Crystal  Case  Method  Remark  Result
In–As bond oxidation in In(OH)2(H2O)-AsH2 (InAs cluster model) by aqueous Br2  1 M etchant, +3 explicit H2O, multi-step oxidation  ωB97M-V/C-PCM//B3LYP-D4  this method missed its lab check; includes the metal's uptake of water; the metal may hold too few waters  Gibbs energy of the intermediate relative to the separated reactants (with the bond whole and no new group other than water on the metal after the oxidant has split, 25 °C) -171.7 kJ/mol
the aqueous oxidation of the Ge-Sn bond of Ge(OH)3-SnH3 (a cluster model of GeSn) by peracetic acid  3 further explicit waters, etchant at 1 mol/L, multistep oxidation  ωB97M-V/SMD//B3LYP-D4  this method missed its lab check  relative Gibbs energy of the intermediate adduct (25 °C, separated reactants taken as zero) 32.9 kJ mol⁻¹; relative free energy of TS2 with respect to the isolated reactants (Sn-O formation, Ge-Sn and O-O bond cleavage, transfer of 2 H, at 25 °C) 97.0 kJ mol⁻¹
hydrolytic cleavage of the gallium–phosphorus bond of the GaP model compound Ga(OH)2(H2O)-PH2 by H3O⁺ in aqueous acid  4 more waters included explicitly, 1 mol dm⁻³ etchant, proceeds by hydrolysis  ωB97M-V/C-PCM//B3LYP-D4  this method missed its lab check; includes the metal's uptake of water; the metal may hold too few waters  free-energy change at 25 °C from the separated reactants to the intermediate with the bond unbroken and no new group besides water on the metal -15.4 kJ mol⁻¹
Ge–O bond cleavage in GeH2(SiH3)-OH (a cluster model of SiGe) by HF in aqueous solution  1 M etchant, 3 more waters treated explicitly, associative channel  ωB97M-V/SMD//B3LYP-D4  this method missed its lab check  relative Gibbs energy of the intermediate adduct (25 °C, separated reactants taken as zero) 7.6 kJ mol⁻¹; G(product complex) − G(separated reactants) at 25 °C 9.1 kJ mol⁻¹
the aqueous oxidation of the Si-H bond of SiH(SiH3)F-H (a cluster model of silicon) by HO2⁻  3 further explicit waters, etchant at 1 mol/L, multistep oxidation  DLPNO-CCSD(T)/CBS//B3LYP-D4 plus ωB97M-V/SMD solvation  this method missed its lab check  relative Gibbs energy of the intermediate adduct (25 °C, separated reactants taken as zero) -27.3 kJ mol⁻¹; Gibbs free energy of TS2 (H–O formation, Si–H and O–O cleavage, H transfer) relative to the separated reactants at 25 °C 22.0 kJ mol⁻¹; G(product complex) − G(separated reactants) at 25 °C -466.4 kJ mol⁻¹
Si-F cleavage by H3PO4(aq) in Si(OH)3-F  1 M etchant, 3 more waters treated explicitly, associative channel  ωB97M-V/SMD//B3LYP-D4  this method missed its lab check  relative Gibbs energy of the intermediate adduct (25 °C, separated reactants taken as zero) 22.7 kJ mol⁻¹
the aqueous cleavage of the Si-N bond of Si(OH)3-NHSiH3 (a cluster model of silicon nitride) by HF with H3PO4  3 further explicit waters, etchant at 1 mol/L, its parts already together, associative path  ωB97M-V/C-PCM//B3LYP-D4  this method missed its lab check  relative Gibbs energy of the intermediate adduct (25 °C, separated reactants taken as zero) -18.2 kJ mol⁻¹